Simulation summary

polar orthorhombic (Pca21) ZrO2 with Sc on 6.25% of the cation sites and compensating vacancies on 1.56% of the O sites ((111) film at -1% biaxial strain, one quasi-random Zr30Sc2O63 cell) was studied in r²SCAN+rVV10 (remark: not checked against measurements), where its εr^S (static, mean) equals 24.1, its εzz^S (static, z along the film normal) equals 24.3, its mean electronic dielectric constant equals 5.01, its low-frequency dielectric constant along [100], the long axis, at constant strain equals 20.5, its strain-clamped static dielectric constant εbb equals 25.0 and its static relative permittivity εr along the polar c-axis at constant strain equals 26.7.
Within PW6B95-D3(BJ)//ωB97X-D3(BJ), the reactant complex of the gas-phase reaction HfI4 + SiF(OH)(OSiH3)2 → Hf(OSiF(OSiH3)2)I3 + HI (singlet; second reactant: a molecular model of a silanol beside a fluoride; surface modeled: silica) (remark: not checked against measurements) is found to have an enthalpy minus the summed enthalpies of the isolated reactants, all at 298 K of -73.0 kJ/mol.
the gas-phase dissociative ionization e⁻ + WF5Cl → WF5 + Cl⁺ + 2 e⁻ was studied in ωB97M-V//ωB97X-D3(BJ) (remark: not checked against measurements), where its thermochemical onset at 0 K equals 16.09 eV.
Within HSE06-D3//r²SCAN+rVV10, B2H6 adsorbed on 4H-SiC(0001), with one OH on each top Si atom (coverage 1.02 per nm², intact) (remark: not checked against measurements; an idealized termination) is found to have a binding energy to the surface (negative if bound) of -0.26 eV.